Calculations on the aluminum–iron complex (Al_Si–Feᵢ) in Si (charge +1, spin 2, about Cs symmetry, nucleus: Si with 4 Si at 2.34 to 2.36 Å, 4.81 Å from the atom with the most spin, mean of 2 alike) with HSE (remark: the isotropic part lacks core polarization) yield a principal ²⁹Si hyperfine value (smallest in size) of -2.31 MHz, a principal ²⁹Si hyperfine value (middle in size) of -2.34 MHz and a principal ²⁹Si hyperfine value (largest in size) of -6.30 MHz.